According to HSE, Ti on Al's site next to Y on Al's site in wurtzite AlN (space group P63mc) (charge 0, spin 1/2, about Cs symmetry, nucleus: Al with 4 N at 1.87 to 1.90 Å, 3.17 Å from the atom with the most spin, mean of 2 alike) (remark: the isotropic part lacks core polarization) has a smallest-magnitude principal value of the ²⁷Al hyperfine tensor of 12.6 MHz, an intermediate-magnitude principal value of the ²⁷Al hyperfine tensor of 13.0 MHz and an aluminum-27 A-tensor principal value with the largest magnitude of 16.3 MHz.